## Si(110):H (1 H per top Si) + 3.2 HCl/nm², recoil ejection of H from the surface, kick along the outward normal to the H atom, which has 1 H-Si bond to the surface and lies 0.97 Å below the highest atom, 1.25 nm² cell at 0 K
DFT-r2SCAN results
length of its H-Si bond to the surface (before the kick): 1.47 Å
Bader charge of the kicked H (before the kick): -0.60 e